First-principles data

| crystal | space group | method | result |
|---|---|---|---|
| GeRh₄SnZn₂ | P4/mmm | r²SCAN | cell volume per atom 14.2 A^3/atom |
| BiMnSe₃ | P2₁/m | r2SCAN+rVV10 | magnitude of the Mn spin magnetic moment with spin-orbit coupling 3.92 μ_B; spin contribution to the total magnetic moment with SOC 3.98 μB per formula unit |